Simulation summary

r2SCAN+rVV10 predicts that InSiS in R-3m has a ρ of 4.15 g cm⁻³, a ΔE vs. competing phases of 136 meV atom⁻¹, an atomisation energy per atom of 3.85 eV per atom and a DOS at the Fermi level of 0.17 per eV per atom.

r2SCAN gives Cs2BiH in I4mm a formation energy from the elements of -0.39 eV per atom.